1. cubic scandium(III) nitride, substitutional Hf on the Sc site, 1 of 16 replaced: SevenNet-0 (machine-learned potential) substitution energy -0.48 eV
2. Sn4Pb2Se3Te3 (P2/m, monoclinic), substitutional Ga on the Pb site (next to 2 Se and 4 Te), 1 of 4 replaced: rev-vdW-DF2 substitution energy 0.50 eV
3. MoW2NbSe8 (P3m1, trigonal), substitutional Sb on the W site (site 2 of 2), 1 of 8 replaced: r²SCAN (remark: doubtful: it includes the strain energy of another functional's geometry) substitution energy 4.40 eV
4. AgIn3 (P63/mmc), Ni substituting for Ag, 1 in 6: PET-OMat-S (machine-learned potential) substitution energy 0.35 eV
5. defect chalcopyrite HgGa2S4 (I-4), Al substituting for Hg, 1 in 5: SevenNet-l3i5 (machine-learned potential) substitution energy -1.87 eV
6. Si4GeC3 (Cmm2), Sb substituting for Ge, under -3% of biaxial strain in the (110) plane (on the ordered crystal's own axes), 1 in 4: PET-OMAD-S (machine-learned potential) substitution energy 2.11 eV
7. vacancy-ordered double perovskite caesium hafnium chloride, substitutional Te on the Cl site, 1 of 24 replaced: MACE-MPA-0 (machine-learned potential) substitution energy 2.87 eV
8. Mo2W2Te5SSe2 (Cm, monoclinic), substitutional P on the Te site (site 4 of 5), 1 of 10 replaced: r²SCAN (remark: doubtful: it includes the strain energy of another functional's geometry) substitution energy 0.25 eV
9. 4H-carborundum, substitutional B on the Si site (site 2 of 2), 1 of 16 replaced: GGA-PBE (remark: doubtful: it includes the strain energy of another functional's geometry) substitution energy 2.36 eV
10. Sn2CdMgP4 (I-4, tetragonal), substitutional Sb on the Cd site, 1 of 4 replaced: GGA-PBEsol substitution energy 2.29 eV
11. SnGa3 (Cm, monoclinic), substitutional Cd on the Ga site (site 1 of 3), 1 of 24 replaced: MACE-MPA-0 (machine-learned potential) substitution energy 0.14 eV
12. In2AsP (P3m1), Zn substituting for In (next to 1 As and 3 P), 1 in 18: GGA-PBEsol substitution energy 0.51 eV
13. Ga4PN3 (P-43m, cubic), substitutional Se on the N site, 1 of 12 replaced: PET-OMAD-S (machine-learned potential) substitution energy 0.09 eV
14. Zn3In2Te6 (P3m1), Ge substituting for In (4-fold site), 1 in 6: rVV10 substitution energy 0.80 eV
15. RuMo (P-6m2, hexagonal), substitutional Nb on the Mo site, 1 of 18 replaced: PET-OMat-S (machine-learned potential) substitution energy -0.02 eV
16. gallium monosulfide (GaS) (R-3m, rhombohedral), substitutional Zn on the Ga site, 1 of 14 replaced: PET-OMat-S (machine-learned potential) (remark: doubtful: it includes the strain energy of another functional's geometry) substitution energy 0.57 eV